rigid-ion Morse (force field) run on alpha-quartz silica (space group P3221, no. 154), (0001) face, film 5.5 angstroms in thickness finished: specific surface energy = 2.7 J m⁻² [experiment: SiO2 (quartz, P3121): mean surface energy = 0.78 J/m² (powder)]
r²SCAN run on HfZrCN (space group R3m, no. 160), zirconium-site tungsten, dopant: W, 25% finished: DOS near E_F (about ±0.4 eV) = 0.262 states/eV per atom